Simulation summary

Compound, Symmetry, Theory, Remark, Formation energy [eV atom⁻¹], expt.
In2TiTe3, P2_1/m, rev-vdW-DF2, -, -0.44, -
Y2ZrC3, P-3m1, AM05, doubtful: it includes the strain energy of another functional's geometry, -0.31, -
Mo3Co3Al2, R32, DFT-HSE06, -, 0.26, -
Li2CdGeSe2Te2, Fmm2, DFT-r2SCAN, -, -0.74, -
TaMoCo8Al2, P3m1, DFT-HSE06, doubtful, -0.15, -
Ti4VIn3, I4/mmm, DFT-r2SCAN, -, -0.18, -
CaCo2O3, Cmmm, r2SCAN+rVV10, doubtful: it includes the strain energy of another functional's geometry, -1.68, -
TaSiGe, P3112, SCAN, doubtful: it includes the strain energy of another functional's geometry, -0.30, -
Sc6ZrTa, Pmm2, MACE-MPA-0 (machine-learned potential), -, 0.05, -
Ca3ScPt4, P4/mmm, SevenNet-0 (machine-learned potential), -, -0.98, -
Sc5SeTe4, R-3m, r2SCAN+D3(BJ)-ATM, -, -1.42, -
Li8Sn, I4/mmm, PET-OMAD-S (machine-learned potential), -, -0.18, -
AgNi3In, P-1, DFT-r2SCAN, doubtful: it includes the strain energy of another functional's geometry, 0.09, -
Mn4NO, I4_1md, DFT-r2SCAN, not the ground state; doubtful: it relaxed to a cell whose proportions differ from the given one's by over 8%, -0.65, -
CuFeP2, P2_1/m, DFT-r2SCAN, doubtful: it includes the strain energy of another functional's geometry, -0.15, -
Bi4As2Se3, P-3m1, r2SCAN+D4, doubtful: it includes the strain energy of another functional's geometry, -0.24, -
CuPbS3, P2_1/m, MS0, doubtful: it includes the strain energy of another functional's geometry, -0.04, -
Cd6STe5, P3m1, DFT-r2SCAN, -, -0.57, -
Ge4SeF6, R3, rev-vdW-DF2, -, -1.77, -
TaPbSe2, P63/mmc, DFT-PBEsol, -, -0.69, -
HfSnSe2Te2, P3m1, DFT (LDA), doubtful: it includes the strain energy of another functional's geometry, -0.61, -
C5H7F2N5, Pnma, DFT (LDA), doubtful: it includes the strain energy of another functional's geometry, -0.61, -
ZrNbGa, I4/mmm, DFT-PBEsol, -, -0.47, -
Ba2Ni4Sn3Bi, P-4m2, DFT (LDA), -, -0.40, -
Pd3InSn2, P6/mmm, DFT-HSE06, doubtful: it includes the strain energy of another functional's geometry, -0.65, -
NpCo2, R-3m, DFT-PBEsol, -, -0.02, -
InGa6As7, R3m, PET-OMat-S (machine-learned potential), -, -0.30, -
C2As2Te3, Pnma, DFT-r2SCAN, doubtful: it includes the strain energy of another functional's geometry, 0.96, -
stannic selenide, Pa-3, MACE-MPA-0 (machine-learned potential), doubtful: it includes the strain energy of another functional's geometry, -0.12, "SnSe2 (P-3m1): formation enthalpy = -125 kJ/mol, or -0.432 eV/atom (298 K)"
Ba3In2Bi4, C2/m, N12, doubtful: it includes the strain energy of another functional's geometry, -0.53, -
GeBiSbTe4, P2_1/m, r2SCAN+rVV10, -, -0.15, -
Rb2CuNiCl6, P-3m1, DFT (LDA), doubtful: it includes the strain energy of another functional's geometry, -1.27, -